Q: What does r²SCAN give for BaRh2Al5 (space group Immm) (remark: metallic, and in good metals electrons carry most of the heat)?
A: The bulk modulus divided by modulus of rigidity is 1.10, the longitudinal acoustic velocity is 4.46 km s⁻¹, the sound velocity vT (shear mode) is 2.86 km s⁻¹, the average speed of sound is 3.14 km s⁻¹, the θ_Debye is 345 K and the κph,min is 0.77 W/m-K.

Q: What does r²SCAN give for Y11Si10 (space group I4/mmm)?
A: The Y 4d electron count per atom (filled states) is 2.1, the Y 4d-band center vs. EF (occupied states) is -2.34 eV, the Si 3p electron count per atom (filled states) is 3.1 and the Si 3p-band center vs. EF (occupied states) is -2.50 eV.

Q: What does r²SCAN give for Cs2Cu5Se4 (space group Cmcm)?
A: The ρλ along the worst axis is 647 ×10⁻¹⁶ Ω m².

Q: What does r²SCAN give for K5IrO6 (space group C2/m)?
A: The average Bader volume of K is 19.2 Å3, the average Bader volume of Ir is 10.5 Å3 and the average Bader volume of O is 15.4 Å3.

Task: estimate the r²SCAN result for T-La2CuO4 (space group I4/mmm).
Answer: highest spin moment in any atom-centred sphere 0.50 Bohr magnetons
In experiments on La2CuO4 (Cmce), the ordered moment is 0.5 μB (for Cu, approximate value).

Task: estimate the r²SCAN result for Ac2RuO6H (space group P2_1/c).
Answer: O 2p electron count per atom (filled states) 4.7, normalized first moment of the occupied O 2p projected density of states about the VBM -2.60 eV, H 1s electron count per atom (filled states) 0.3 and normalized first moment of the occupied H 1s projected density of states about the VBM -6.53 eV

Task: estimate the r²SCAN result for KRhIO6 (space group P312).
Answer: m* of holes parallel to the (001) plane 3.3 m₀ and hole effective mass along c 14 m₀

Task: estimate the r2SCAN+U+rVV10 result for MnPaBr6 (space group R-3).
Answer: effective mass of electrons 5.90 m₀

Q: What does r²SCAN give for ZrPtGe (space group Pnma)?
A: The solar energy absorption of an opaque layer is 47 %, the visible light transmittance of a 10 nm film is 22 %, the hyperbolic spectral bandwidth Δ(ħω) is 0.00 eV and the mean imaginary part of the interband dielectric function from 800 to 2500 nm is 27.

Q: What does r²SCAN give for Ca2IrPtGe4 (space group Amm2)?
A: The ε′(633 nm) is 2.3 and the imaginary part of the relative permittivity at 633 nm is 13.

Q: What does r²SCAN give for HfZnGa6 (space group P4/mmm)?
A: The Hf 5d projected DOS at the Fermi level (states/eV per Hf atom) is 0.91, the Zn 3d projected DOS at the Fermi level (states/eV per Zn atom) is 0.010, the Ga 4s projected DOS at the Fermi level (states/eV per Ga atom) is 0.076 and the Ga 4p projected DOS at the Fermi level (states/eV per Ga atom) is 0.21.

Q: What does r2SCAN+rVV10 shifted to the HSE06 gap give for Cs4Y3NpSe8 (space group R-3m)?
A: The n(E ⊥ c) at 589 nm is 2.53 and the n (E ∥ c, λ = 589 nm) is 2.33.